First-principles data

## orthorhombic Cd4Mg4S4Te3Se [Imm2]
r2SCAN+rVV10 results
remark: doubtful: it includes the strain energy of another functional's geometry
ΔH_mix relative to MgCdSSe (Pmm2) and MgCdSTe (Pmm2): 5.935 meV per atom

## orthorhombic Cd4Mg4S4TeSe3 [Imm2]
r2SCAN+rVV10 results
remark: doubtful: it includes the strain energy of another functional's geometry
ΔH_mix relative to MgCdSSe (Pmm2) and MgCdSTe (Pmm2): 6.173 meV per atom